formula & space group & functional & average volume per atom [Å³/atom] \\
\hline
Na1 Zn6 Zr2 & P6/mmm & r2SCAN & 18.5 \\
Co2 Mn4 Si3 & Amm2 & r2SCAN & 12.1 \\
La2InGa2 & Pmmm & r2SCAN & 26.9 \\
Ge1 Pt1 Sr2 & Cmcm & PBE & 25.9 \\
F6 Hg1 Mg2 & R3 & HSE06 & 13.1 \\
LiPdBe & P4/nmm & r2SCAN & 12.9 \\
Eu1 F4 Mg1 & Cmc2_1 & r2SCAN+rVV10 & 13.1 \\
Cs3NaBe2F8 & P-3m1 & r2SCAN & 17.1 \\